Calculations on the band of the Si-O stretch of OH bonded to Hf and Si (mixed with the torsion of OH bonded to Si; 2 modes per cell) at the reacting site before the step Hf-O-H* + AlMe3 → Hf-O-AlMe2* + CH4 (earlier: HfCl4 binds at O-H and loses Cl as HCl, then H2O replaces the grafted group's Cl with OH, releasing HCl (three times)) on OH-terminated α-cristobalite SiO₂(101) with 4.9 single Si-OH groups per nm² (1.6 nm² per periodic cell) with PBEsol (remark: such values missed their lab check in r2SCAN+rVV10) yield a harmonic wavenumber (intensity-weighted mean) of 845 cm-1.